ScTa3Ru4 (P4/mmm) by r2SCAN meta-GGA => lattice constant a 4.463 Å, lattice constant c 6.322 Å, density 13.08 g/cm³, mean distance to the nearest neighbour 2.732 Å, mean distance from Ta to its 8 nearest neighbours 2.733 Å
SrSnO3 (R-3c), Si substituting for Sn, 1 in 8 by r2SCAN meta-GGA => lattice constant a 5.667 Å, lattice constant c 13.81 Å, mean distance from the doped site to its 6 nearest neighbours 1.853 Å, change in volume per atom -3.528 %
Ge11Si (Pm), Al_Si, 1-in-4 replacement by r2SCAN meta-GGA => lattice constant a 6.929 Å, lattice constant b 4.002 Å, lattice constant c 9.800 Å, mean distance from the doped site to its 4 nearest neighbours 2.460 Å, change in volume per atom 0.462 %
W2Ir3Co3 (Amm2), Ni substituting for Ir (site 1 of 2), 1 in 12 by r2SCAN meta-GGA => lattice constant a 4.273 Å, lattice constant b 5.361 Å, lattice constant c 9.150 Å, mean distance from the doped site to its 12 nearest neighbours 2.629 Å, change in volume per atom -0.904 %
Ti4CuZn, (110) film, ca. 10 Å thick by GGA-PBEsol => lattice constant a 4.103 Å, lattice constant b 10.87 Å, mean distance to the nearest neighbour 2.643 Å, height between the outermost atoms 8.137 Å
ZnWO4 (P2/c), Sb_Zn, 1-in-4 replacement by r2SCAN meta-GGA => lattice constant a 4.792 Å, lattice constant b 5.704 Å, lattice constant c 5.045 Å, mean distance from the doped site to its 6 nearest neighbours 2.213 Å, change in volume per atom 4.806 %
Pb2Sn8Se5Te5 (P1), Sb substituting for Te (site 2 of 5), 1 in 10 by GGA-PBEsol => lattice constant a 4.377 Å, lattice constant b 8.600 Å, lattice constant c 15.62 Å, mean distance from the doped site to its 6 nearest neighbours 3.021 Å, change in volume per atom -0.868 %
Ca4MgAg5 (P4/mmm), Sr substituting for Ca (8-fold site), 1 in 16 by r2SCAN meta-GGA => lattice constant a 3.622 Å, lattice constant c 18.19 Å, mean distance from the doped site to its 8 nearest neighbours 3.310 Å, change in volume per atom 0.932 %